DFT results

compound, space group, case, theory, remark, result
SnGeO4, "Pnc2, #30", -1.5% biaxial strain in the (001) plane, rev-vdW-DF2, doubtful, direction-averaged hole mass mh (harmonic mean) 0.740 m_e
gold hafnium manganese fluoride (Au2Hf2MnF14), "C2/m, #12", -, PBE+U, -, net magnetic moment μ 0.3 μB/atom